A Hf-for-Bi substitution in demicheleite-(Br) (BiSBr) (space group Pnma) (1 out of 8) was studied in PBE+D3(BJ), where its substitutional energy equals -1.62 eV.
Within PET-OMat-S (machine-learned potential), a K-for-Na substitution in NaTh3 intermetallic (space group Pm-3m) (1 out of 8) is found to have a substitutional energy of 1.17 eV.
An Al-for-Si substitution (next to 2 Si, 3 Ti and 4 Zr) in ordered Zr0.5Ti0.5Si (space group Pmc2_1) (1 out of 16) was studied in DFT-PBEsol, where its substitutional energy equals 1.03 eV.
A Cu-for-Cd substitution in zinc-blende CdSe (1 out of 16) was studied in DFT-PBE (remark: doubtful: it includes the strain energy of another functional's geometry), where its substitutional energy equals 1.78 eV.
Within rev-vdW-DF2, Cl substituting for Br in RuBr3 (space group P63/mcm) (1 in 18) is found to have a substitutional energy of -0.20 eV.
A Sb-for-Se substitution (site 4 of 4) in SnSSe (space group Cm) (1 out of 8) was studied in PBEsol+D3 (remark: doubtful: it includes the strain energy of another functional's geometry), where its substitutional energy equals 1.38 eV.
Within PBE+D3(BJ), a Cd-for-Ga substitution in ordered In0.5Ga0.25Al0.25N (space group I-4) (1 out of 4) (remark: doubtful: it includes the strain energy of another functional's geometry) is found to have a substitutional energy of 3.54 eV.
Within DFT-PBEsol, Cu substituting for Cd in CdS (space group R3m) (under -0.75% of biaxial strain in the (111) plane, 1 in 16) is found to have a substitutional energy of 1.49 eV.